Calculated properties

formula & symmetry & case & method & remark & result \\
\hline
(Zn, Zr)-codoped w-AlN with Zn on 8.33% and Zr on 8.33% of cation sites & - & Al₄₀Zn₄Zr₄N₄₈ SQS (one configuration), (0001) film strained biaxially by 0%, homogeneous +P to -P or reverse switching through the layered hexagonal structure & HSE06 on r²SCAN+rVV10 geometries & not checked against measurements & switching barrier 353.6 meV per formula unit \\
GaN:F (P6₃mc) with [F] = 6.1×10²⁰ cm⁻³ (1.39% of N sites) & - & periodic array of neutral dopants, at the undoped r2SCAN lattice, third-lowest competing form, site symmetry 3m & DFT-r2SCAN & not checked against measurements & energy relative to the preferred form with site symmetry m 0.40 eV; mean nearest-neighbor distance of F 2.162 Å; shortest nearest-neighbor distance of F 1.837 Å; longest nearest-neighbor distance of F 2.270 Å; displacement of F from the lattice site 0.70 Å \\
reaction Ir(EtCp)(chd)* → Ir(cyclo[C(CHCH3)CHCHCHCH])(chd)* + H* on Ir(211) precovered with 1.6 (EtCp) per nm² & - & 1.82 nm² cell, chd: 1,3-cyclohexadiene & harmonic transition-state theory on optB88-vdW//rev-vdW-DF2 & the same calculation in rev-vdW-DF2 missed its lab check on clean surfaces' barriers; an adsorbate's ring lies on the surface, and has nearly left its metal; may be too fast, as any rise to the separated fragments isn't counted & log10 of the forward rate constant in s⁻¹ (200 °C) 3.4; log10 of the forward rate constant in s⁻¹ (300 °C) 5.0; log10 of the forward rate constant in s⁻¹ (400 °C) 6.1 \\
reaction of water with SiF₃–CH(SiH₃)₂ (model compound for SiC or SiCO) that cleaves the Si–C linkage in aqueous solution & - & model with 3 extra explicit waters, reacting associatively in pure water & ωB97M-V/C-PCM//B3LYP-D4 & this method missed its lab check; a structure keeps a stray imaginary mode & Gibbs energy of the product complex relative to the separated reactants (25 °C) -44.3 kJ/mol \\
adsorbed Bi 4-mer on O-modified W(110) (2×1 adlayer, θ = 1/2, threefold-coordinated sites) & - & minimum-energy piled-up or vertical arrangement & r²SCAN+rVV10 & - & shortest Bi-Bi distance within the cluster 2.99 Å; shortest distance to a surface W atom 2.96 Å; net Bader charge on the cluster 0.28 e; net Hirshfeld spin moment on the cluster 0.0 μB; adhesion energy against the free cluster frozen in this shape (positive if bound) 3.60 eV \\
α-cristobalite SiO₂(101) with single silanols (one OH per surface Si) at 4.9 per nm² & - & reaction O-Mn(iPr-amd)* + NH3 → O-Mn(NH2)* + HiPr-amd (co-reactant's ligand exchange; following O-H* + Mn(iPr-amd)2 → O-Mn(iPr-amd)* + HiPr-amd; the grafted Mn is bonded to one O and one OH of the surface; iPr-amd = N,N'-diisopropylacetamidinato), surface supercell of 1.63 nm² & rev-vdW-DF2//r²SCAN+rVV10 & not checked against measurements; includes a rearrangement after desorption; other bonds change too & desorption energy of the gaseous product -0.09 eV \\
the third transition state in the aqueous cleavage of the Si-Si bond of SiH2-SiH2 in the ring SiH2(SiH2)4 (a cluster model of amorphous silicon) by OH⁻ & - & 3 further explicit waters, etchant at 1 mol/L, associative path; at this point: H transfer & ωB97M-V/SMD//B3LYP-D4 & - & intrinsic atomic orbital charge on the central Si 0.85 e; intrinsic atomic orbital charge on the leaving Si -0.10 e \\
amorphous indium zinc oxide with an atomic In:Zn ratio of 1:5 & - & O atom (bonded to 4 Zn; 3.03 Å from the defect) at interstitial H (charge -1; as a hydroxyl; nearest metals Zn at 2.4 Å, Zn at 2.6 Å, Zn at 2.7 Å, Zn at 2.9 Å and Zn at 3.0 Å) & DFT-r2SCAN & not checked against measurements; a learned potential made the glass; it may ionize in a larger cell; metals trap two of the electrons, and in HSE06 such forms are almost never as stable as charge +1; without the cell's charged background, about 0.2 eV higher per unit of positive charge; with the core hole its sign may differ & initial-state O 1s binding-energy shift (relative to its element's mean in the defect-free film) 0.30 eV; initial-state O 1s binding-energy shift (relative to the same atom without the defect) -0.12 eV \\
ordered Hf₀.₅Zr₀.₅O₂ & Pc, no. 7 & Oᵢ center, spin state with total moment 0 μB for defect charge +2 and 1 μB for defect charge +1, metastable form of the defect at charge +1 & HISS & a lower electronic state was found; one charge is never the lowest (negative U); the carrier changes its orbital on the way; such barriers missed their lab check, and real ones can be far lower & Marcus capture barrier (electron capture at charge +2) 0.04 eV \\
SiH₃CH₃(a) → SiH₂CH₃(a) + H(a) on Si-terminated NbSi₂(101̄2) predosed to a coverage of 5.2 I atoms/nm² & - & A = 1.53 nm² & rev-vdW-DF2 & this method missed its lab check on clean surfaces' barriers; the surface itself rearranges; the layer rearranges into a higher form than its reference, and a lower one may exist; it binds differently on the clean surface & energy of the transition state less that on the clean surface, both relative to the gas 0.48 eV \\
baddeleyite-type HfO₂ & - & (Sr_Hf–Ti_Hf) defect complex, charge -1, spin 1/2, about C1 symmetry, nucleus: Hf with 7 O at 1.98 to 2.31 Å, 2.2 Å from the atom with the most spin & r²SCAN on HSE06 geometries & this charge is never the stable one; the isotropic part lacks core polarization & isotropic ¹⁷⁷Hf hyperfine coupling a -18.0 MHz; axial ¹⁷⁷Hf hyperfine coupling b (A∥ = a + 2b) 0.62 MHz \\
gaseous Ga(CH2SiMe3)Cl2 & - & name: dichloro(trimethylsilylmethyl)gallium & binary-encounter-Bethe (BEB) theory on G0W0 levels//ωB97X-D3(BJ) & not checked against measurements & electron-impact ionization rate coefficient (Maxwellian electrons, kT = 2 eV) 4.7e-16 m³/s; electron-impact ionization rate coefficient (Maxwellian electrons, kT = 3 eV) 4.5e-15 m³/s; electron-impact ionization rate coefficient (Maxwellian electrons, kT = 5 eV) 3.2e-14 m³/s; electron-impact ionization rate coefficient (Maxwellian electrons, kT = 10 eV) 1.8e-13 m³/s \\
p(2×2) asymmetric-dimer reconstruction of clean Ge(100) & - & surface Ge atom (bonded to 3 Ge, and to Zr of the adsorbate; 0.4 Å below the adsorbate-free surface's top heavy atom) beside the adsorbed product of the step ZrCp(NMe2)3 → Zr(C5H5)(NMe2)2* + NMe2*, coverage 0.78 × 10¹⁴ cm⁻² & r²SCAN on r²SCAN+rVV10 geometries & the product may have lower forms & Bader charge of Ge (ground state) -0.31 e; Bader charge of Ge (with the core hole, counting its charge) -0.58 e \\
interstitial H in amorphous In-Al-Zn oxide (In:Al:Zn = 3:1:2) & - & 154-atom sample no. 4, Fermi level at the conduction band minimum, against ½H2 & HISS & a learned potential made the glass; the activation energy is too high, to judge by measurements on In-Ga-Zn oxides & lowest formation energy plus long-range migration barrier (charge +1) 0.53 eV \\
amorphous HfO₂/amorphous InGaZn₄O₇ heterostructure & - & O atom (bonded to 1 H at 0.99 Å, 1 Zn at 2.01 Å and 1 In at 2.10 Å; bonded to the added H; 5.0 Å into the amorphous InGaZn4O7 from the interface) at Hf on Zn's site with added H (charge +3; 3.5 Å into the amorphous InGaZn4O7 from the interface) in a stack & PBEsol ΔSCF on HSE06 geometries & atoms' shifts narrowly missed their lab check; one small model of the interface; includes a wider rearrangement of the stack & core-level O 1s binding-energy shift (relative to the mean line inside the amorphous InGaZn4O7 without the defect) 1.06 eV; initial-state part of the O 1s shift (relative to the mean line inside the amorphous InGaZn4O7 without the defect) 0.49 eV; final-state (screening) part of the O 1s shift (relative to the mean line inside the amorphous InGaZn4O7 without the defect) 0.57 eV \\
TiSi₂O₆ in the amorphous state & - & one NH3 molecule, at the minimum-energy site of one simulation cell, centre 2.42 Å from the closest atom of the guest-free glass, closest contact H···O = 2.17 Å & rev-vdW-DF2 on r²SCAN+rVV10 geometries & not checked against measurements; a learned potential made the glass; bonds of the glass change & solution energy (from the free gas, negative if bound) -1.18 eV \\